Computed values

| Crystal | Symmetry | System | Functional | Result |
|---|---|---|---|---|
| MgTiFe4 | F-43m | - | DFT-LDA | N(E) within ~0.2 eV of EF 0.778 states/eV per atom; DOS spin polarization near EF 2.89 %; G_VRH 99.71 GPa; VRH Young's modulus 255.4 GPa; c11 301.7 GPa; c12 140.5 GPa |
| Sc2In2P3F3 | C2 | -3% uniaxial strain along [010] | GW (G0W0 from PBE) | theoretical VBM–CBM gap 1.13 eV |
| NaTiS2 | P-3m1 | - | DFT (r2SCAN) | cell parameter a 3.511 angstrom; c-axis length 6.782 angstrom; crystal density 3.095 g/cm3; nearest-neighbor distance averaged over all atoms 2.567 angstrom; distance from titanium to the closest atom in its first coordination shell 2.483 angstrom; longest Ti–neighbour distance in the first coordination sphere 2.483 angstrom |
| Li2PbF6 | P321 | - | hybrid DFT (HSE06) | effective mass of electrons 0.94 m₀ |